formula & system & theory & density of states N(E) averaged over approximately E$_F$ ± 0.2 eV [states/eV per atom] & Fermi-surface average of v$_F$ [10⁵ m/s] & elastic strain energy [meV atom⁻¹] & average of the two in-plane principal stresses (tension taken as positive) [GPa] \\
\hline
L11 PtCu & +1.6% biaxial strain in the (10-10) plane & r²SCAN & 0.392 & 8.042 & 7.145 & 5.270 \\